Computed values

crystal  case  theory  remark  result
elementary step cyclo[C(CH2)CHCHCHCH]* → cyclo[C(CH)CHCHCHCH]* + H* on the Ir(111) surface  -  harmonic transition-state theory on r2SCAN+rVV10//rev-vdW-DF2  the same calculation in rev-vdW-DF2 missed its lab check on barriers  log10 of the forward rate constant in s⁻¹ (200 °C) 2.6; log10 of the forward rate constant in s⁻¹ (300 °C) 4.4; log10 of the forward rate constant in s⁻¹ (400 °C) 5.7; log10 of the backward rate constant in s⁻¹ (300 °C, per site at unit coverages) 8.0; log10 of the reaction probability per collision from the gas (300 °C) 0.0
the reaction Ru(EtCp)(dmpd)* → Ru(dmpd)* + (EtCp)* on Ru(0001)  dmpd: 2,4-dimethylpentadienyl  harmonic transition-state theory on optB88-vdW//rev-vdW-DF2  the same calculation in rev-vdW-DF2 missed its lab check on barriers; an adsorbed state has a lower form, perhaps behind a barrier; a lower path, on which other bonds change too, may exist; DFT didn't follow the whole path; the saddle is mainly another motion than the bond's breaking  log10 of the forward rate constant in s⁻¹ (200 °C) 2.6; log10 of the forward rate constant in s⁻¹ (300 °C) 4.3; log10 of the forward rate constant in s⁻¹ (400 °C) 5.5
reaction Cu(acac)2* → Cu(acac)* + acac* on Al-terminated θ-CuAl2(001) precovered with 15.9 Al per nm²  1.83 nm² cell, acac: acetylacetonate  harmonic transition-state theory on r2SCAN+rVV10//rev-vdW-DF2  the same calculation in rev-vdW-DF2 missed its lab check on clean surfaces' barriers; a bond is so stretched that an adsorbate may be little more than its pieces; an adsorbed state may be short-lived; it may split as it lands; the saddle is mainly another motion than the bond's breaking; may be too fast, as any rise to the separated fragments isn't counted  log10 of the forward rate constant in s⁻¹ (200 °C) 11.9; log10 of the forward rate constant in s⁻¹ (300 °C) 12.0; log10 of the forward rate constant in s⁻¹ (400 °C) 12.1
elementary step cyclo[CH2CH2CH2CH2CH2]* → cyclo[CH2CH2CH2CH2CH]* + H* on the Cu(111) surface  -  harmonic transition-state theory on r2SCAN+rVV10//rev-vdW-DF2  the same calculation in rev-vdW-DF2 missed its lab check on barriers  log10 of the forward rate constant in s⁻¹ (200 °C) -1.0; log10 of the forward rate constant in s⁻¹ (300 °C) 1.3; log10 of the forward rate constant in s⁻¹ (400 °C) 2.9; log10 of the backward rate constant in s⁻¹ (300 °C, per site at unit coverages) 8.2; log10 of the reaction probability per collision from the gas (300 °C) -9.4